First-principles data

NbWSe4 in P-6m2, neutral W-on-Nb antisite, 24-atom cell by rev-vdW-DF2 (remark: doubtful) → mean density of states in a window of roughly ±0.4 eV centred on E_F 0.312 states/eV per atom
ClMg2MoN2 in P-6m2, No. 187, W_Mo, on 1 of 4 sublattice sites by PBEsol (remark: doubtful) → mean density of states in a window of roughly ±0.4 eV centred on E_F 0.410 states/eV per atom